Calculated properties

With PBEsol+DMFT, we obtain for a Si_{Fe} center in D019 Fe3Ga in P63/mmc (site fraction 1/18) a maximum long-time d-shell magnetic moment in the paramagnetic phase of 1.868 Bohr magnetons and a largest unscreened (instantaneous) d-shell local moment of 2.370 Bohr magnetons.